Formula	Space group	Case	Theory	Remark	Formation energy [eV]
Bi₂Br₂MgMnS₄	C2/m, No. 12	neutral vacancy on the Br sublattice, 30-atom supercell, referenced to the pure elements	r2SCAN+rVV10	not the ground state; doubtful: it includes the strain energy of another functional's geometry	3.7
AsIn₄Sb₃	P1̄, No. 2	neutral In-on-Sb antisite (site 1 of 2), 32-atom supercell, referenced to the pure elements	SCAN+rVV10	doubtful: it includes the strain energy of another functional's geometry	0.0
Ti3CoS6	R-3	neutral Co-on-S antisite, 30-atom cell, from the pure elements	MACE-MPA-0 (machine-learned potential)	-	3.4
La-Ni-Ga compound La₂NiGa₁₀	I4/mmm, No. 139	neutral vacancy on the Ga sublattice (site 3 of 4), 26-atom supercell, referenced to the pure elements	HSE	doubtful: it includes the strain energy of another functional's geometry	0.7
As₄PSe₃Y₈	R3̄m, No. 166	neutral P-on-As antisite (site 1 of 2), 32-atom supercell, referenced to the pure elements	r²SCAN	-	-0.1
As₃Rh₆SbSr	P6̄m2, No. 187	neutral As-on-Rh antisite (4-fold site), 33-atom supercell, referenced to the pure elements	r2SCAN+SOC	doubtful: it includes the strain energy of another functional's geometry	2.6
CuIO₆Sr	P312, No. 149	neutral O self-interstitial, 27-atom supercell, referenced to the pure elements	r2SCAN+D3(BJ)-ATM	-	1.5
In₃PSb₂	P3̄m1, No. 164	neutral Sb-on-P antisite, 24-atom supercell, referenced to the pure elements	HSE	doubtful: it includes the strain energy of another functional's geometry	0.2
indium aluminum antimonide In₅AlSb₆	P3m1, No. 156	neutral vacancy on the Sb sublattice (site 2 of 6), 36-atom supercell, referenced to the pure elements	N12	doubtful: it includes the strain energy of another functional's geometry	2.3
AtCuO₂Sr₂	R3̄m, No. 166	neutral vacancy on the At sublattice, 42-atom supercell, referenced to the pure elements	r²SCAN	-	3.6
hafnium cobalt nickel silicide Hf₂CoNiSi₂	R3m, No. 160	neutral vacancy on the Co sublattice, 24-atom supercell, referenced to the pure elements	HSE	doubtful: it includes the strain energy of another functional's geometry	0.0
half-Heusler AsIrZr	-	neutral As-on-Zr antisite, 48-atom supercell, referenced to the pure elements	GGA-PBEsol	-	2.4